Task: estimate the DFT (PBEsol) result for Y₄Sb₂S₃ (space group P6̄m2, no. 187).
Answer: highest Γ-point phonon frequency of the simulation cell 340.5 cm⁻¹

Task: estimate the HSE06@PBE result for the (001) surface plane of stishovite (SiO₂) (thickness t = 6.7 Å).
Answer: CBM depth below vacuum 4.11 eV
As measured, SiO2 (amorphous) has an electron affinity of 0.9 eV (300 K, approximate).

Task: estimate the r2SCAN meta-GGA result for CaMg₄Y (space group P6̄m2, no. 187).
Answer: electronic density of states near the Fermi level (within about 0.4 eV) 0.716 states/eV per atom

Task: estimate the DFT (PBE) result for a substitutional S impurity at the N site (site 1 of 2) in γ-Nb₄N₃ (space group I4/mmm, no. 139) (substitution level 1/15).
Answer: substitutional energy 2.59 eV

Q: What does r2SCAN meta-GGA give for the (11-20) surface of Cd2HgZn2S5 (space group R3m) (8.0 Å film)?
A: The ionization potential is 6.24 eV.

Q: What does PET-OMat-S (machine-learned potential) give for orthorhombic TiNiSi (100) (space group Pnma, no. 62) (thickness t = 12.3 Å)?
A: The surface energy per unit area is 2.51 J/m².

Task: estimate the DFT (PBEsol) result for AuBiTe₄ (space group P2/m, no. 10).
Answer: electronic density of states near the Fermi level (within about 0.2 eV) 0.395 states/eV per atom

Q: What does DFT (PBE) give for KNaY₄Cu₂S₈ (space group Amm2, no. 38)?
A: The electron band mass is 0.76 m_0.